PBE+D3(BJ) gives a two-dimensional structure of SbGaSe2Te (R3m) (number of layers: 1) (remark: doubtful) an EA of 4.31 eV.

WC predicts that a (100) slab of MgTaNbO6 (P-421m) (9.5 Å slab) has an EA of 5.02 eV.

DFT-PBEsol predicts that a (11-20) slab of Mg2Zn3S3Se2 (R3m) (5.9 Å slab) has an EA of 3.42 eV.

DFT-PBE gives a (010) slab of CuGaSSe (Cc) (7.7 Å slab) an EA of 3.98 eV.